First-principles data

At the LDA level, SbSe2 (space group C2/m) (initial space group C2/m) (remark: doubtful: it includes the strain energy of another functional's geometry) shows a heat of formation of -0.2 eV atom⁻¹.

At the LAK level, MgScPt4Si2 (space group Amm2) (remark: doubtful: it includes the strain energy of another functional's geometry) shows a heat of formation of -1.0 eV atom⁻¹.

At the HSE06 level, MgCdNi4Ga2 (space group Cmmm) (remark: doubtful: it includes the strain energy of another functional's geometry) shows a heat of formation of -0.3 eV atom⁻¹.

At the HSE06 level, NbSnPtS6 (space group P3m1) (remark: doubtful: it includes the strain energy of another functional's geometry) shows a heat of formation of -0.6 eV atom⁻¹.

At the HSE06 level, RbSbSeTe (space group R3m) shows a heat of formation of -0.6 eV atom⁻¹.

According to PBEsol, HfZrNb2O8 (space group Cm) has a heat of formation of -3.1 eV atom⁻¹.

According to HSE06, Ti4Nb4W4CoCu3 (space group P-43m) has a heat of formation of 0.1 eV atom⁻¹.

According to MACE-MPA-0 (machine-learned potential), RbCuFeTe2 (space group I-4m2) (remark: not the ground state) has a heat of formation of -0.4 eV atom⁻¹.

At the RPA@PBEsol level, NbCo4Al3 (space group P4/mmm) (remark: doubtful: it includes the strain energy of another functional's geometry) shows a heat of formation of -0.4 eV atom⁻¹.

At the PET-OMat-S (machine-learned potential) level, Fe3Al3Si (space group R-3m) shows a heat of formation of -0.3 eV atom⁻¹.

At the PBEsol level, LiSc2NbO6 (space group R3) shows a heat of formation of -3.1 eV atom⁻¹.

According to HSE06, In3B2PAs4 (space group Imm2) (remark: doubtful: it includes the strain energy of another functional's geometry) has a heat of formation of 0.1 eV atom⁻¹.

At the MS1 level, Co2Pt4AuPd (space group P4mm) (remark: doubtful: it includes the strain energy of another functional's geometry) shows a heat of formation of -0.1 eV atom⁻¹.

According to HSE06, AgCuCdSiSe4 (space group I-4) has a heat of formation of -0.5 eV atom⁻¹.

At the PBEsol level, Pb2SnS3 (space group Immm) shows a heat of formation of -0.5 eV atom⁻¹.

At the rev-vdW-DF2 level, SbGaSeTe2 (space group R3m) shows a heat of formation of -0.2 eV atom⁻¹.

According to SevenNet-l3i5 (machine-learned potential), Fe5CoSi2 (space group P-4m2) has a heat of formation of -0.4 eV atom⁻¹.

At the r2SCAN-L level, Sn3S2Se2Te2 (space group P3m1) (P3m1 ordering, 0% unlike pairs) (remark: doubtful: it includes the strain energy of another functional's geometry) shows a heat of formation of -0.3 eV atom⁻¹.

According to PET-OMAD-S (machine-learned potential), Ba2Au3Se2Te2 (space group I4/mmm) has a heat of formation of -0.6 eV atom⁻¹.

According to MS-B86bl, TiW4Si3C8 (space group P3m1) has a heat of formation of 0.4 eV atom⁻¹.

According to PBEsol, Rb2MgCdF6 (space group Fm-3m) has a heat of formation of -2.9 eV atom⁻¹.

At the WC level, Cd3Hg2S4Te (space group Imm2) (remark: doubtful: it includes the strain energy of another functional's geometry) shows a heat of formation of -0.5 eV atom⁻¹.

At the PBEsol level, Mg3Y2LuN3O3 (space group C2/m) shows a heat of formation of -2.2 eV atom⁻¹.

According to SCAN, Ta2RuCo (space group P4/mmm) (remark: doubtful: it includes the strain energy of another functional's geometry) has a heat of formation of -0.3 eV atom⁻¹.